{"compound": "tantalum selenide (Ta2Se5)", "space_group": "Pmmn", "method": "DD-r²SCANH", "computed smallest valence-to-conduction band gap at the same k-point [eV]": 1.846}
{"compound": "thallium lutetium telluride (TlLuTe2)", "space_group": "P63/mmc", "method": "CAM-B3LYP+SOC", "computed smallest valence-to-conduction band gap at the same k-point [eV]": 4.497, "Hill-averaged shear modulus G_H [GPa]": 18.43, "polycrystalline Young's modulus (Hill) [GPa]": 46.48, "C11 [GPa]": 59.71, "C12 [GPa]": 19.23, "C13 [GPa]": 19.00}